Simulation summary

r²SCAN run on a-InGaZnO₄ (cooling rate 3 K/ps), O atom (neighbours Ga at 1.86 Å (which has 4 O), Zn at 2.00 Å (5 O), Zn at 2.09 Å (4 O), In at 2.11 Å (5 O); 3.54 Å from the defect) at interstitial H (charge -1; as H on metal; nearest metals Zn at 1.8 Å, In at 1.9 Å, Zn at 2.5 Å, In at 3.4 Å and Zn at 3.5 Å) (remark: not checked against measurements; a learned potential made the glass; usually not the lowest form at this charge; includes a lasting rearrangement of the glass; without the cell's charged background, about 0.2 eV higher per unit of positive charge; with the core hole its sign may differ) finished: initial-state O 1s core-level shift (CLS) from the mean O binding energy in the defect-free film = 0.64 eV, initial-state ΔBE(O 1s) vs. the same atom without the defect = 0.53 eV